[r²SCAN+rVV10] C8H16Br2CuN8O2 (space group P21/c): mean Bader effective charge Q_B of Cu = 1.02 e, mean Bader effective charge Q_B of C = 0.61 e, mean Bader effective charge Q_B of O = -1.13 e, mean Bader effective charge Q_B of N = -0.46 e, mean Bader effective charge Q_B of H = 0.07 e, mean Bader effective charge Q_B of Br = -0.59 e
[r²SCAN] La4Pd12Cu (space group Im-3m): mean Bader effective charge Q_B of La = 1.54 e, mean Bader effective charge Q_B of Pd = -0.51 e, mean Bader effective charge Q_B of Cu = -0.01 e
[r²SCAN] Li3PaGe2Se6 (space group C2/m): mean Bader effective charge Q_B of Li = 0.91 e, mean Bader effective charge Q_B of Pa = 2.14 e, mean Bader effective charge Q_B of Ge = 0.78 e, mean Bader effective charge Q_B of Se = -1.07 e
[r²SCAN] Ti4GeAs7 (space group Pm): mean Bader effective charge Q_B of Ti = 1.44 e, mean Bader effective charge Q_B of Ge = -0.27 e, mean Bader effective charge Q_B of As = -0.78 e
[r²SCAN+rVV10] francium aluminum chloride (FrAlCl4) (space group Pnma): mean Bader effective charge Q_B of Fr = 0.91 e, mean Bader effective charge Q_B of Al = 2.46 e, mean Bader effective charge Q_B of Cl = -0.84 e
[r²SCAN] silver zirconium sulfide (AgZr3S6) (space group R-3): mean Bader effective charge Q_B of Ag = 0.53 e, mean Bader effective charge Q_B of Zr = 2.10 e, mean Bader effective charge Q_B of S = -1.14 e
[r²SCAN+rVV10] C16H16Cl2GaNO3 (space group P-1): mean Bader effective charge Q_B of N = -1.39 e, mean Bader effective charge Q_B of H = 0.06 e, mean Bader effective charge Q_B of Ga = 1.75 e, mean Bader effective charge Q_B of C = 0.18 e, mean Bader effective charge Q_B of O = -1.23 e, mean Bader effective charge Q_B of Cl = -0.26 e
[r²SCAN+rVV10] intermetallic Ca8NiCu2 (space group C2/m): mean Bader effective charge Q_B of Ni = -2.76 e, mean Bader effective charge Q_B of Cu = -1.91 e
[r²SCAN] La4RhSn (space group C2/c): mean Bader effective charge Q_B of La = 0.96 e, mean Bader effective charge Q_B of Rh = -2.08 e, mean Bader effective charge Q_B of Sn = -1.75 e
[r²SCAN+U] copper ruthenium oxide (Cu2Ru3O8) (space group C2/m): mean Bader effective charge Q_B of Cu = 1.18 e, mean Bader effective charge Q_B of Ru = 1.80 e, mean Bader effective charge Q_B of O = -0.97 e
[r²SCAN] intermetallic Ca2Mg5Pt3 (space group Cmc21): mean Bader effective charge Q_B of Ca = 1.36 e, mean Bader effective charge Q_B of Mg = 1.36 e, mean Bader effective charge Q_B of Pt = -3.18 e
[r²SCAN] scandium sulfide (Sc3S4) (space group C2/m): mean Bader effective charge Q_B of Sc = 1.79 e, mean Bader effective charge Q_B of S = -1.34 e